{"formula": "Ni2Pt5Ge", "sg": "Pbam, No. 55", "xc": "r2SCAN", "Ni 3d PDOS per atom integrated over occupied states": 8.7, "occupied Ni 3d band center relative to the Fermi level [eV]": -2.22, "Pt 5d PDOS per atom integrated over occupied states": 9.0, "occupied Pt 5d band center relative to the Fermi level [eV]": -3.65, "Ge 4s PDOS per atom integrated over occupied states": 1.4, "occupied Ge 4s band center relative to the Fermi level [eV]": -10.19}
{"formula": "Cu3Ag", "sg": "Imma", "xc": "r2SCAN", "reflectivity at 450 nm [%]": 57, "reflectivity at 550 nm [%]": 67, "reflectivity at 633 nm [%]": 75, "reflectivity at 650 nm [%]": 78}
{"formula": "Y2ZnIn", "sg": "P4/mmm", "xc": "r2SCAN", "interband ε2 at 0.5 eV": 7.4, "interband ε2 at 0.75 eV": 4.4, "interband ε2 at 1 eV": 16, "interband ε2 at 1.25 eV": 31, "interband ε2 at 1.5 eV": 30, "interband ε2 at 2 eV": 23}
{"formula": "Rb2NaNpCl6", "sg": "P2_1/c, No. 14", "xc": "r2SCAN+U", "magnetic moment per atom [μB/atom]": 0.40}
{"formula": "RaCrN3", "sg": "P2_1/m, No. 11", "xc": "HSE06", "computed band gap [eV]": 0.00}
{"formula": "Pd6ZnIn3", "sg": "P2_1/m, No. 11", "xc": "r2SCAN", "In 5p PDOS per atom integrated over occupied states": 2.1, "occupied In 5p band center relative to the Fermi level [eV]": -3.87}
{"formula": "SrY2Te4", "sg": "Cmcm, No. 63", "xc": "r2SCAN+rVV10", "effective electron mass in the a direction [m0]": 0.24, "electron effective mass along [010] [m0]": 0.72, "conduction-band effective mass along c [m0]": 1.2}
{"formula": "silver indium selenide", "sg": "P3m1, No. 156", "xc": "r2SCAN+rVV10", "interband ε2 at 3 eV": 5.4, "interband ε2 at 5 eV": 7.2}